DFT results

Mg2Co2Ge [P4/mbm, #127] by HSE -> near-Fermi-level density of states (DOS, window half-width ≈ 0.4 eV) 0.269 states/eV per atom, degree of spin polarisation around EF -8.54 %, largest atomic spin magnetic moment 1.868 μB
Al2S3 [I41md] by HSE -> theoretical widest DOS gap near the Fermi level EF 4.228 eV, theoretical E_LUMO − E_HOMO 4.228 eV; vs experiment: Al2S3 (wurtzite): band gap 4.1 eV (298 K)
ordered Cu2Cd0.5Hg0.5SiO4 [Pm, #6] by r²SCAN -> density 6.518 g/cc, average nearest-neighbor distance 1.802 Å, length of lattice vector a 5.232 Å, cell length b 6.467 Å, cell length c 5.658 Å, angle between the a and c axes of the conventional cell 90.61 degrees
ordered YP0.8Sb0.2 [R-3m, #166], Si(P) (site 1 of 2), 1 in 12 by HSE -> near-Fermi-level density of states (DOS, window half-width ≈ 0.4 eV) 0.145 states/eV per atom
ordered In0.6Al0.2Ga0.2P0.4As0.6 [Pm, #6] by HSE -> formation energy referenced to the R3m phases of In3Ga2P2As3 and In3Al2P2As3 0.642 meV per atom
ordered Mg0.2Zn0.8S0.8Te0.2 [R3m, #160], (11-20) facet, 5.9 Å film by HSE -> surface formation energy 0.38 J m⁻²
CoNiB2 [Pmc2_1, #26] by PET-OMat-S (machine-learned potential) -> enthalpy of formation -0.30 eV/atom
InSbSe [Pm, #6], freestanding sheet, 2 layers by r2SCAN+rVV10 (remark: doubtful) -> electron affinity 3.66 eV